* AlRh2Ti (#123): LAK (remark: doubtful: it includes the strain energy of another functional's geometry) E_form -0.96 eV atom⁻¹
* Pb2HfPd9 (#164): DFT-r2SCAN E_form -0.50 eV atom⁻¹